DFT results

Formula; System; Method; Remark; Result
oxidation of the Ge–Ge bond in the Ge model cluster Ge(GeH3)2F-GeH3 by aqueous H2O2; 3 further explicit waters, etchant at 1 mol/L, multistep oxidation; PBE0-D3(BJ)/SMD//B3LYP-D4; this method missed its lab check; "Gibbs energy of the reactant complex relative to the separated reactants (25 °C) 25.8 kJ/mol; Gibbs energy of the intermediate relative to the separated reactants (adduct, 25 °C) 73.6 kJ/mol; Gibbs energy of the second transition state relative to the separated reactants (Ge-O forms, Ge-Ge breaks and O-O breaks, 25 °C) 123.4 kJ/mol; Gibbs energy of the product complex relative to the separated reactants (25 °C) -332.9 kJ/mol"
fluorinated β-Ga2O3(010), with 11.6 F per nm²; ligand transfer F* + SiHCl(CH3)2 → Cl* + SiHF(CH3)2, which hands Cl to a top Ga atom (originally bonded to 3 F and 2 O), 1.37 nm² cell; rev-vdW-DF2//r2SCAN+rVV10; "not checked against measurements; the ligand ends on another atom; the surface is metastable, as it has a lower form"; reaction energy (from the separated reactants to the separated products) -0.69 eV
wurtzite GaN co-doped with Ca (8.33% of cation sites) and Zr (8.33% of cation sites); stress-free, one quasi-random Ga40Ca4Zr4N48 cell, single domain; DFT (LDA); the same calculation in r2SCAN+rVV10 missed its lab check; "piezoelectric constant d33 6.1 pm/V; piezoelectric constant d31 -2.8 pm/V; piezoelectric constant d15 -4.5 pm/V; piezoelectric constant d33,f of a clamped film (along c) 4.03 pm/V"
H interstitial in amorphous In-Zn-O (In:Zn = 2:1); 168-atom sample no. 5; DFT-HSE06; "a learned potential made the glass; the activation energy is too high, to judge by measurements"; long-range migration barrier from the deepest site (charge +1) 1.39 eV
single Pt atom on freestanding pristine monolayer 1H-MoSe2; where it lands; r2SCAN+rVV10; -; "Bader charge of Pt -0.13 e; Hirshfeld moment of Pt 0.00 μB; net spin moment 0 μB; shortest Pt-Se distance 2.38 Å; shortest Pt-Mo distance 2.75 Å"
gas-phase dissociation AlCpCl⁺ → AlCl⁺ + Cp; -; ωB97M-V//ωB97X-D3(BJ); not checked against measurements; dissociation energy at 0 K 4.96 eV
GaN(10-10) fully covered with Ga–NH2 and N–H groups (one adsorbate per top-layer Ga or N); "band of the antisymmetric Ga-N stretch of NH bonded to three Ga (mixed with the skeletal bend at NH bonded to three Ga; skeletal bend at Ga bonded to four N; 11 modes per cell), 1.0 nm² cell"; rev-vdW-DF2; -; mean length of the stretching bonds 1.954 Å
(-111) surface of monoclinic HfO2, bare at first, after ligand exchange of 0.8 O per nm² at a ratio of 2 F per O; 1.31 nm² cell; rev-vdW-DF2//r2SCAN+rVV10; -; shift of the vacuum level from the unmodified surface (against the potential deep in the slab) 0.05 eV